At the MACE-MPA-0 (machine-learned potential) level, Ga2RbCsO4 (space group I-4) shows an elastic constant C44 of 30.16 GPa, a Poisson's ratio (Hill average) of 0.320, a longitudinal speed of sound in a polycrystal of 4.365 km/s, a transverse speed of sound in a polycrystal of 2.247 km/s and an elastic Debye temperature of 287.1 K.
According to PET-MAD-S 1.6 (machine-learned potential), SrScPt2Zn (space group F222) has a volume of 21.2 Å³ per atom.
At the GFN1-xTB (tight binding) level, TiSi3C4 (space group R3m) shows a volume of 11.3 Å³ per atom.
At the r2SCAN level, Au2PSe4 (space group I-42m) shows a density of 6.912 g/cm³, a mean distance to the nearest neighbour of 2.334 Å, a lattice constant a of 5.757 Å, a lattice constant c of 10.74 Å and a mean distance from the Au site to its 4 nearest neighbours of 2.572 Å.